Computed values

Mg3TiAg4 in P4/mmm was studied in r2SCAN+D3(BJ)-ATM, where its N(E) within ~0.2 eV of EF equals 0.565 states/eV per atom.

Hf2 S2 Se1 Te1 in P3m1 was studied in BEEF-vdW, where its N(E) within ~0.2 eV of EF equals 0.245 states/eV per atom.

Within vdW-DF3-opt1, Si7 Sn1 in R3 (fixed GeSi7 cell) is found to have a N(E) within ~0.2 eV of EF of 0.104 states/eV per atom.

Within r2SCAN+D3(BJ)-ATM, Rb2BaPtO4 in I-4m2 is found to have a N(E) within ~0.2 eV of EF of 1.339 states/eV per atom.

Rh3 V1 in Pm-3m (uniaxial ε_[111] = +1.5%, ε⊥ = 0) was studied in DFT (PBEsol), where its N(E) within ~0.2 eV of EF equals 0.599 states/eV per atom, its mean magnitude of the group velocity on the Fermi surface equals 4.820 10⁵ m/s, its strain energy per atom equals 5.201 meV atom⁻¹ and its uniaxial tensile stress (negative in compression) equals 8.205 GPa.

WVCSi in Pmm2 was studied in LDA+SOC, where its N(E) within ~0.2 eV of EF equals 0.610 states/eV per atom and its mean magnitude of the group velocity on the Fermi surface equals 2.609 10⁵ m/s.

Within HISS, Nb3 Si4 Ti3 in Amm2 is found to have a N(E) within ~0.2 eV of EF of 0.250 states/eV per atom.

Within r2SCAN+D3(BJ)-ATM, NbW3CN3 in P3m1 is found to have a N(E) within ~0.2 eV of EF of 0.369 states/eV per atom.